SrNa2SiS3Se (Cm) by PBEsol => transverse speed of sound in a polycrystal 2.409 km/s, elastic Debye temperature 282.2 K
Sc2ZrTe4 (Cmmm) by PET-OMat-S (machine-learned potential) => lowest optical phonon at the zone centre (negative if imaginary) 48.44 cm⁻¹
ScMgLa2 (Pmm2) by HSEsol => density of states within about 0.2 eV of the Fermi level 1.103 states/eV per atom, mean Fermi velocity 2.622 10⁵ m/s
Ti2S (P-3m1) by HSE06 => density of states within about 0.2 eV of the Fermi level 0.299 states/eV per atom
Zr2PdAl2 (P4/mbm) by AM05 (remark: doubtful: it includes the strain energy of another functional's geometry) => formation energy -0.62 eV/atom
ordered Mg0.5Zn0.5S0.5Se0.5 (R3m), +3% biaxial strain in (10-10), no Poisson relaxation by LDA => energy relative to the unstrained cell 17.11 meV/atom, mean in-plane stress, positive in tension 3.891 GPa
SrZrPb2O7 (C2) by PBEsol (remark: doubtful) => static dielectric constant 24.4
ordered Ge0.25Sn0.75O2 (C2/m) by PET-OMAD-S (machine-learned potential) => shear modulus (Hill average) 99.21 GPa, Young's modulus (Hill average) 253.9 GPa, Poisson's ratio (Hill average) 0.280, longitudinal speed of sound in a polycrystal 6.944 km/s, transverse speed of sound in a polycrystal 3.839 km/s, elastic Debye temperature 565.1 K